WOCl$_{4}$ over Ir(111) partly covered by a (2×2) O adlayer of one-quarter monolayer in fcc threefold hollows, associative (non-dissociative) adsorption at 0.98 nm⁻² by rev-vdW-DF2 (remark: partly dissociated, with a bond stretched by over 18%; at best metastable, as a reacted form is lower in r2SCAN+rVV10; a bond of the surface opens) → d$_{min}$(W_ads-O_surf) 1.81 Å